DFT results

According to r2SCAN on r2SCAN+rVV10 geometries, a surface Rh atom (bonded to H and 9 Rh; level with the adsorbate-free surface's top heavy atom; one of 2 alike) beside reacted HCOOH (split into CHO2 (on Rh) and H (on Rh)) on bare Rh(111) surface (surface coverage 1.01 nm⁻²) (remark: other products may be lower) has a ground-state Bader charge of Rh of 0.01 e, a Bader charge of Rh with the core hole (hole charge included) of -0.11 e and a spread of initial-state Rh 3d5/2 binding-energy shifts over like sites (maximum minus minimum) of 0.08 eV.